Simulation summary

RPBE gives (111)-twinned MnP-type NiSi with Ni replaced by P at the twin boundary (0.88 solutes per nm² of boundary) (remark: not checked against measurements) a segregation energy from the same sort of site in bulk NiSi (negative if bound) (most stable site) of -1.24 eV.